First-principles data

DFT-LDA run on ordered In0.5Ga0.5N (space group P3m1) (remark: doubtful: it includes the strain energy of another functional's geometry) finished: formation enthalpy = -0.4 eV/atom
MACE-MPA-0 (machine-learned potential) run on AlYO3 (space group P3m1) (remark: doubtful: it relaxed to a cell whose proportions differ from the given one's by over 8%) finished: formation enthalpy = -3.2 eV/atom [measured: AlYO3 (perovskite, Pnma): formation enthalpy = -1813.4 kJ/mol (298 K)]
DFT (PBEsol) run on LiNiOS (space group P3m1) finished: formation enthalpy = -0.9 eV/atom
PET-OMat-S (machine-learned potential) run on Sn3Se2Te (space group P-3m1) finished: formation enthalpy = -0.4 eV/atom
PBE+U run on K3NiF6 (space group P-1) finished: formation enthalpy = -2.7 eV/atom
rev-vdW-DF2 run on MoReS2Se2 (space group P-6m2) finished: formation enthalpy = -0.5 eV/atom
MACE-MPA-0 (machine-learned potential) run on Sn3SSe2 (space group P-3m1) finished: formation enthalpy = -0.4 eV/atom
DFT (PBEsol) run on Pd4Au3Ag2Cd3 (space group P-3m1) finished: formation enthalpy = -0.2 eV/atom
DFT (PBEsol) run on Ti2VMoSi4 (space group Pmm2) (remark: doubtful: it includes the strain energy of another functional's geometry) finished: formation enthalpy = -0.5 eV/atom
PET-OMat-S (machine-learned potential) run on Ga4SbAs2P (space group P-42m) finished: formation enthalpy = -0.3 eV/atom
PET-MAD-S 1.6 (machine-learned potential) run on SnGe7 (space group Amm2) finished: formation enthalpy = 0.1 eV/atom
DFT (PBE) run on BaPbO3 (space group Imma) finished: formation enthalpy = -1.7 eV/atom
PBE+D3 run on CsPbCl3 (space group I4/mcm) finished: formation enthalpy = -1.7 eV/atom
DFT (PBE) run on Pb2NbTiO6 (space group P4/mmm) finished: formation enthalpy = -2.2 eV/atom
DFT (PBE) run on TaNbC (space group P2/m) finished: formation enthalpy = -0.6 eV/atom
PET-OMAD-S+D3(BJ) (machine-learned potential) run on Cd3Bi2S2Cl8 (space group C2/m) finished: formation enthalpy = -1.0 eV/atom